{"formula": "Ti3Ru", "sg": "P4/mmm", "xc": "vdW-DF", "remark": "doubtful: it includes the strain energy of another functional's geometry", "energy relative to the Immm structure [meV/atom]": 42.59}